wurtzite GaN alloyed with Sr and Ti at 12.5% and 12.5% of the cation sites, respectively, σ = 0, monodomain, single SQS configuration, Ga36Sr6Ti6N48 by r²SCAN+rVV10 → clamped-ion piezoelectric constant e33 -0.89 C/m2, e33, ionic part 1.76 C/m2, frozen-ion elastic constant C33 380 GPa
wurtzite GaN with Zn on 25% of the cation sites and Ti on 25% of the cation sites, stress-free, one quasi-random Ga24Zn12Ti12N48 cell, single domain by r²SCAN+rVV10 → clamped-ion piezoelectric constant e33 -1.09 C/m2, e33, ionic part 2.14 C/m2, frozen-ion elastic constant C33 397 GPa
w-AlN, (0001) film strained biaxially by -2%, no domain walls by r²SCAN+rVV10 → clamped-ion piezoelectric constant e33 -0.53 C/m2, e33, ionic part 1.71 C/m2, frozen-ion elastic constant C33 518 GPa
wurtzite GaN alloyed with Li and P at 12.5% and 12.5% of the cation sites, respectively, σ = 0, monodomain, single SQS configuration, Ga36Li6P6N48 by r²SCAN+rVV10 → clamped-ion piezoelectric constant e33 -0.73 C/m2, e33, ionic part 1.11 C/m2, frozen-ion elastic constant C33 443 GPa
polar orthorhombic (Pca21) ZrO2 with Ca on 3.12% of the cation sites and compensating vacancies on 1.56% of the O sites, (111) film at -1% biaxial strain, one quasi-random Zr31CaO63 cell, single domain, axis 1 the long one and 3 along the polarization as counted from fluorite by r²SCAN+rVV10 → clamped-ion piezoelectric constant e33 0.61 C/m2, e33, ionic part -2.35 C/m2, frozen-ion elastic constant C33 424 GPa
polar o-ZrO2 with 6.25% of the cations replaced by B and 1.56% of the O sites left vacant as compensation, fully relaxed, one Zr30B2O63 special quasirandom structure (SQS), single-domain, x_1 along the long axis and x_3 along P, with P referenced to fluorite by r²SCAN+rVV10 → clamped-ion piezoelectric constant e33 0.56 C/m2, e33, ionic part -1.24 C/m2, frozen-ion elastic constant C33 418 GPa
wurtzite-type Al0.75Sc0.25N with indium substituted on 4.17% of the cation sites, σ = 0, monodomain, single SQS configuration, Al34Sc12In2N48 by r²SCAN+rVV10 → clamped-ion piezoelectric constant e33 -0.53 C/m2, e33, ionic part 2.64 C/m2, frozen-ion elastic constant C33 387 GPa
wurtzite AlN with Zn on 25% of the cation sites and Zr on 25% of the cation sites, stress-free, one quasi-random Al24Zn12Zr12N48 cell, single domain by r²SCAN+rVV10 → clamped-ion piezoelectric constant e33 -0.65 C/m2, e33, ionic part 3.39 C/m2, frozen-ion elastic constant C33 378 GPa
wurtzite GaN alloyed with Zn and Nb at 8.33% and 4.17% of the cation sites, respectively, σ = 0, monodomain, single SQS configuration, Ga42Zn4Nb2N48 by r²SCAN+rVV10 → clamped-ion piezoelectric constant e33 -0.92 C/m2, e33, ionic part 1.79 C/m2, frozen-ion elastic constant C33 446 GPa
wurtzite-type GaN with indium substituted on 8.33% of the cation sites, (0001) film, ε_xx = ε_yy = -3%, single SQS cell (Ga44In4N48), single ferroelectric domain by r²SCAN+rVV10 → clamped-ion piezoelectric constant e33 -0.96 C/m2, e33, ionic part 1.48 C/m2, frozen-ion elastic constant C33 507 GPa
polar o-ZrO2 with 6.25% of the cations replaced by Ti, (111) film, +2% biaxial strain, Zr30Ti2O64 SQS cell, single domain, axis 1 = long axis, axis 3 ∥ P (fluorite reference) by r²SCAN+rVV10 → clamped-ion piezoelectric constant e33 0.62 C/m2, e33, ionic part -2.61 C/m2, frozen-ion elastic constant C33 417 GPa
wurtzite-type AlN with lutetium substituted on 8.33% of the cation sites, (0001) film, ε_xx = ε_yy = -3%, single SQS cell (Al44Lu4N48), single ferroelectric domain by r²SCAN+rVV10 → clamped-ion piezoelectric constant e33 -0.61 C/m2, e33, ionic part 1.69 C/m2, frozen-ion elastic constant C33 500 GPa
polar Pca2₁ phase of HfO2 with 12.5 cat.% Y and F on 6.25% of anion sites, fully relaxed, one Hf28Y4O60F4 special quasirandom structure (SQS), single-domain, x_1 along the long axis and x_3 along P, with P referenced to fluorite by r²SCAN+rVV10 → clamped-ion piezoelectric constant e33 0.54 C/m2, e33, ionic part -1.70 C/m2, frozen-ion elastic constant C33 428 GPa
Al0.67Sc0.33N in the wurtzite structure with 2.08% of its cations and 2.08% of its nitrogen atoms removed to form compensating vacancies, σ = 0, monodomain, single SQS configuration, Al31Sc16N47 by r²SCAN+rVV10 → clamped-ion piezoelectric constant e33 -0.44 C/m2, e33, ionic part 3.06 C/m2, frozen-ion elastic constant C33 347 GPa
wurtzite-type GaN with gadolinium substituted on 33.3% of the cation sites, (0001) film, ε_xx = ε_yy = -1%, single SQS cell (Ga32Gd16N48), single ferroelectric domain by r²SCAN+rVV10 → clamped-ion piezoelectric constant e33 -0.93 C/m2, e33, ionic part 2.24 C/m2, frozen-ion elastic constant C33 343 GPa
wurtzite AlN with Lu on 4.17% of the cation sites, stress-free, one quasi-random Al46Lu2N48 cell, single domain by r²SCAN+rVV10 → clamped-ion piezoelectric constant e33 -0.45 C/m2, e33, ionic part 2.02 C/m2, frozen-ion elastic constant C33 457 GPa